Task: estimate the r2SCAN result for In on Al's site at the I1 stacking fault on (0001) in AlN [P63mc] (defect charge of 0).
Answer: Bader charge of In at the site nearest the fault plane 1.55 e, dNN(In), site closest to fault plane 2.093 Å, indium Bader net charge away from the fault (bulk-like site) 1.56 e, In nearest-neighbour distance far from the fault plane 2.092 Å and relaxation volume at a bulk-like site far from the fault plane 8.9 Å3

Q: What does r2SCAN give for In on Cu's site at the top of the slip by 1/6[11-2] on (111) in Cu [Fm-3m]?
A: The Bader charge of In at the site nearest the fault plane is 0.41 e, the dNN(In), site closest to fault plane is 2.571 Å, the indium Bader net charge away from the fault (bulk-like site) is 0.42 e, the In nearest-neighbour distance far from the fault plane is 2.602 Å and the relaxation volume at a bulk-like site far from the fault plane is 9.8 Å3.